First-principles data

With r2SCAN+rVV10, we obtain for the reaction Si-O + HF → Si-F + H-O of one molecule with one Si-O bond in P-doped amorphous SiO2 (PSG) with eight Si atoms for every P atom (simulation cell Si32P4O74) (at one 1.63 Å bond picked for a low product, with the attacked Si bonded to 4 O, and the leaving O to 2 Si at an angle of 156° to the bond, with the molecule beside it, before it reacts) (remark: the glass is a bond-switching model) an atoms-in-molecules (AIM) charge on the Si undergoing attack of 3.26 e, an atoms-in-molecules (AIM) net charge of the leaving oxygen of -1.62 e, a QTAIM charge of the molecule's F atom of -0.79 e and a QTAIM charge of the transferred H atom of 0.75 e.

Calculations on the reaction Si-O + NH3 → Si-NH2 + H-O of one molecule with one Si-O bond in amorphous organosilicate dielectric (SiCOH) averaging 0.67 methyl groups per silicon atom (simulated as Si27C18O45H54) (at the TS for cleavage of one typical Si–O bond (length 1.61 Å, Si–O–Si angle 145°, Si center bound to 4 O, departing O to 2 Si)) with r2SCAN+rVV10 (remark: the glass is a bond-switching model) yield an atoms-in-molecules (AIM) charge on the Si undergoing attack of 3.23 e, an atoms-in-molecules (AIM) net charge of the leaving oxygen of -1.54 e, a QTAIM charge of the molecule's N atom of -1.51 e and a QTAIM charge of the transferred H atom of 0.58 e.